Simulation summary

formula	system	theory	remark	kinetic energy of the scattered Ar [eV]	final-to-initial energy ratio of scattered Ar [%]
clean amorphous Al2O3 surface	one impact of a neutral 25 eV Ar atom, perpendicular incidence, impact site 0.1 Å from the centre of the largest hollow among the top atoms, path missing O (1.6 Å below the top) by 0.60 Å and Al (1.7 Å below the top) by 1.78 Å, slab temperature 0 K	r2SCAN molecular dynamics	not checked against measurements; the total energy wasn't well conserved; one trajectory, not a mean; a learned potential made the glass	3.07	12.3
clean MgO(100)	one impact of a neutral 25 eV Ar atom, incident along the normal, aimed at a point 0.1 Å from the middle of the widest gap between the top atoms, on a line that passes 1.40 Å from O at the top and 1.45 Å from Mg at the top, slab at 0 K	r2SCAN molecular dynamics	not checked against measurements; the total energy wasn't well conserved; one trajectory, not a mean	10.43	41.7